First-principles data

r2SCAN with HSE06's shift predicts that a-Ge26As30Te44 (at.%) (remark: a learned potential made the glass; this method failed a lab check: Tauc gap, between like materials) has a theoretical optical band gap (Tauc) of 0.566 eV.